Hf₄N₃ in C2/m; DFT-LDA (remark: doubtful: it includes the strain energy of another functional's geometry); formation energy per atom: -1.96 eV atom⁻¹
CrWO₃ in R3̄c; DFT-LDA (remark: doubtful: it includes the strain energy of another functional's geometry); formation energy per atom: -1.82 eV atom⁻¹
Mg4SnS3Te2 in R3m; rev-vdW-DF2; formation energy per atom: -1.06 eV atom⁻¹
Ag₄Ge in P4/nbm; HSE; formation energy per atom: 0.17 eV atom⁻¹
C₂CdN₂Se₂ in P2₁/c; HSE06+D3(BJ); formation energy per atom: 0.28 eV atom⁻¹
AuAg₂SnBi in P3m1; r²SCAN+rVV10; formation energy per atom: 0.17 eV atom⁻¹
Ti₂InAl in P4/mmm; GGA-PBEsol; formation energy per atom: -0.32 eV atom⁻¹
Sn₂GeSiP₄ in I4̄; SCAN+rVV10 (remark: doubtful: it includes the strain energy of another functional's geometry); formation energy per atom: 0.13 eV atom⁻¹
RbIrS₂ in P6₃/mmc; SCAN; formation energy per atom: -0.83 eV atom⁻¹
Rb₂LiBiF₆ in Fm3̄m; HSE; formation energy per atom: -2.71 eV atom⁻¹
FeMn4Ni4 in I4/mmm; r²SCAN (remark: not the ground state; doubtful: it includes the strain energy of another functional's geometry); formation energy per atom: 0.35 eV atom⁻¹
NbPt₂SSe₅ in P3m1; DFT-LDA (remark: doubtful: it includes the strain energy of another functional's geometry); formation energy per atom: -0.53 eV atom⁻¹
CaCu5-type LaCo5 in P6/mmm; MACE-MPA-0 (machine-learned potential); formation energy per atom: -0.01 eV atom⁻¹
NbCu8 in I4/mmm; PET-OMat-S (machine-learned potential); formation energy per atom: 0.12 eV atom⁻¹
Sb₂Al₂NAs₃ in P4̄m2; HSE (remark: doubtful: it includes the strain energy of another functional's geometry); formation energy per atom: 0.12 eV atom⁻¹
AuCu₂GaS₄ in I4̄2m; r²SCAN; formation energy per atom: -0.39 eV atom⁻¹